Calculated properties

[r2SCAN+rVV10] stannite Ag2CdGeSe4 in I-42m, neutral Se vacancy: ΔM_tot per vacancy = 0.00 μ_B
[r2SCAN meta-GGA] Mn3WO6 in R-3, neutral O vacancy: ΔM_tot per vacancy = 0.00 μ_B
[r2SCAN+rVV10] HgTb5Se4 in I4/m, neutral missing Se atom (remark: 4f moments left out): ΔM_tot per vacancy = 0.00 μ_B
[r2SCAN meta-GGA] Ho3Tl in Pm-3m, neutral Tl vacancy (remark: 4f moments left out): ΔM_tot per vacancy = 1.94 μ_B